freestanding (100)-oriented HfO₂ thin film 4 cation layers thick, cut from the ferroelectric orthorhombic Pca2_1 phase, polar axis along c, in-plane lattice parameters relaxed, areas refer to the as-cut cell, clean surfaces; r²SCAN+rVV10 (remark: this method missed its lab check; the film left that phase as it relaxed, and what it became depends on the search); Δd_1,2/d_bulk (cation layers counted from the surface, average of both surfaces) -6.8 %; Δd_2,3/d_bulk (cation layers counted from the surface, average of both surfaces) 5.2 %
freestanding (001)-oriented monoclinic ZrO₂ (P21/c) thin film with a thickness of 8 cation layers, pristine surfaces, 2D lattice optimized, areas of the initial as-cut cell; r²SCAN+rVV10 (remark: this method missed its lab check); Δd_1,2/d_bulk (cation layers counted from the surface, average of both surfaces) 0.6 %; Δd_2,3/d_bulk (cation layers counted from the surface, average of both surfaces) 3.8 %; Δd_3,4/d_bulk (cation layers counted from the surface, average of both surfaces) 1.1 %; Δd_4,5/d_bulk (cation layers counted from the surface, average of both surfaces) 3.2 %
freestanding (100)-oriented monoclinic Hf₀.₅Zr₀.₅O₂ (P21/c) thin film with a thickness of 6 cation layers, interleaved Hf and Zr planes, each face modified by 1 replacement(s) of one O with 2 F per 27 Å² cell; r²SCAN+rVV10 (remark: not checked against measurements); deviation of the cation interplanar spacing d_1,2 from its bulk value (planes indexed from the higher-vacuum-level surface) 1.4 %; deviation of the cation interplanar spacing d_2,3 from its bulk value (planes indexed from the higher-vacuum-level surface) 0.2 %; deviation of the cation interplanar spacing d_3,4 from its bulk value (planes indexed from the higher-vacuum-level surface) 0.0 %; deviation of the cation interplanar spacing d_4,5 from its bulk value (planes indexed from the higher-vacuum-level surface) 0.1 %; deviation of the cation interplanar spacing d_5,6 from its bulk value (planes indexed from the higher-vacuum-level surface) 1.0 %